We ran DFT (r2SCAN) on the Ag_Ti substitutional defect at the (113) twin boundary in C54-type TiSi2 (substituting for Ti 1.2 Å from the boundary plane, one solute atom per 0.72 nm², with a the shortest axis and c the longest) (remark: not checked against measurements) and found that its ΔE_seg from a substitutional site in bulk TiSi2 (negative = attractive) is -1.60 eV. When W in place of Si at the coincidence-lattice heterointerface of C54 TiSi2(001) and a graphene bilayer (substituting for Si 1.8 Å from the interface plane, one solute atom per 0.59 nm², matched at 1:4 surface cells, rotated by 0.1°, graphene strained by -2.8% and -3.4%, with a the shortest axis and c the longest) is calculated with r²SCAN+rVV10 (remark: not checked against measurements; an idealized interface, with no sites tried inside the graphene), the ΔE_seg from a substitutional site in bulk TiSi2 (negative = attractive) is -0.64 eV.